Computed values

Task: estimate the r²SCAN+D3(BJ) result for W substituting for Mo (site 3 of 4) in TaMo4Se10 (P1) (1 in 8).
Answer: density of states within about 0.4 eV of the Fermi level 0.345 states/eV per atom

Q: What does HSE06+D3(BJ) give for Te substituting for S (site 2 of 8) in MoVSn₂S₈ (P3m1, trigonal) (1 out of 32)?
A: The substitution energy is 1.41 eV.